DFT results

Task: estimate the r²SCAN and HSE06 result for HgRhF6 (R-3).
Answer: highest polar longitudinal optical phonon frequency 650 1/cm

Q: What does r2SCAN give for rock-salt NbC (Fm-3m)?
A: The mean on-site force constant Φ$_{ii}$ of Nb is 204 N/m and the mean on-site force constant Φ$_{ii}$ of C is 230 N/m.

Task: estimate the r2SCAN result for SrMg$_5$P$_4$ (P$\bar{3}$m1, No. 164) (temp. 300 K).
Answer: size of cubic forces relative to harmonic forces in per cent for classical thermal motion 19, % of heat-carrying phonon scattering from 4ph processes 13 and off-diagonal contribution to lattice thermal conductivity in percent 11

Q: What does HSE06 + spin-orbit coupling give for conduction electrons in HfTiSe$_4$ (P2/m, No. 10)?
A: The thermopower at 600 K for a doping level of 1e+18 cm⁻³ is 66 μV/K, the thermopower at 600 K for a doping level of 1e+19 cm⁻³ is -269 μV/K, the thermopower at 600 K for a doping level of 1e+20 cm⁻³ is -288 μV/K and the thermopower at 600 K for a doping level of 1e+21 cm⁻³ is -132 μV/K.

Q: What does r²SCAN and r²SCAN+rVV10 give for BaAu2SnSe4 (C2221)?
A: The high-frequency dielectric constant ε$_∞$ is 8.11, the ε$_{ion}$ is 5.02, the refractive index is 2.85, the optical anisotropy Δn is 0.475, the below-bandgap Fresnel reflectance is 0.231 and the electronic polarizability is 37.8 Å³ per formula unit.

Task: estimate the r²SCAN+rVV10 result for germanium antimonide (C2/m, No. 12) (temp. 600 K).
Answer: lattice thermal conductivity (κ$_l$) along [100] 1.7 W/(m K), κ$_{ph}$ ∥ b 5.9 W/(m K) and LTC along the c-axis 2.1 W/(m K)

Q: What does r²SCAN + spin-orbit coupling give for conduction electrons in Sr$_2$Mg$_2$P$_3$ (C2/m, No. 12) (remark: The undoped crystal's own electrons and holes change the coefficient by 10 μV/K or more up to 10¹⁹ per cm³ at 900 K, and the second set's often at heavier doping and lower temperature too. Those values hang on the gap, and on giving electrons and holes the same relaxation time. r2SCAN usually makes a gap too narrow. HSE06 gives these bands a gap of 1.10 eV)?
A: The thermopower at 900 K for a doping level of 1e+18 cm⁻³ is -206 μV/K, the thermopower at 900 K for a doping level of 1e+19 cm⁻³ is -409 μV/K, the thermopower at 900 K for a doping level of 1e+20 cm⁻³ is -234 μV/K and the thermopower at 900 K for a doping level of 1e+21 cm⁻³ is -64 μV/K.

Q: What does r²SCAN+U give for Sr4CoTaO8 (Cmmm)?
A: The rms displacement u$_{rms}$ of Ta along [100] at T = 298 K is 0.049 Å, the Ta rms displacement from equilibrium along b, ⟨u_b²⟩^(1/2), at 298 K is 0.058 Å, the r.m.s. amplitude of thermal vibration of Ta along the c-axis at T = 298 K is 0.049 Å, the rms displacement u$_{rms}$ of O along [100] at T = 298 K is 0.082 Å, the O rms displacement from equilibrium along b, ⟨u_b²⟩^(1/2), at 298 K is 0.078 Å and the r.m.s. amplitude of thermal vibration of O along the c-axis at T = 298 K is 0.082 Å.